Calculated properties

rhombohedral Mo3W5(10-10) (R32), 6.1-Å-thick slab by HISS → workfunction 4.51 eV
tetragonal AuCuIn4(101) (P4/mmm), 11.1-Å-thick slab by DFT (PBEsol) → workfunction 4.13 eV
hexagonal GaNi2Y(10-10) (P6_3/mmc), 10.6-Å-thick slab by DFT (LDA) → workfunction 3.68 eV
cubic CoMnRuSn(110) (F-43m), 8.6-Å-thick slab by DFT (PBEsol) → workfunction 4.56 eV
orthorhombic K2PdTe2(100) (Immm), 8.0-Å-thick slab by DFT (PBEsol) → workfunction 3.27 eV
monoclinic Au3O4(001) (P2_1/c), 8.1-Å-thick slab by r²SCAN+rVV10 → workfunction 6.96 eV
Au3In3Sn2, slab cut parallel to the (110) plane, t_film ≈ 10 Å, surface ∥ parent {110}_tet, Ag replacing the outermost In by hybrid DFT (HSE06) → workfunction 4.29 eV
orthorhombic Ag2GeS4Sb(010) (Pmn2_1), 12.0-Å-thick slab by DFT (PBEsol) (remark: doubtful) → workfunction 4.93 eV
tetragonal Mg2Rh2Sr(100) (P4/mbm), 3.9-Å-thick slab by DFT (LDA) → workfunction 3.24 eV
tetragonal Cu4Sn2Sr(101) (I4/mcm), 8.4-Å-thick slab by rev-vdW-DF2 → workfunction 4.00 eV
cubic Pt2ScY(110) (Fm-3m), 4.8-Å-thick slab by r²SCAN+SOC → workfunction 3.13 eV
orthorhombic Mg2SiZn(010) (Amm2), 11.7-Å-thick slab by HISS → workfunction 4.01 eV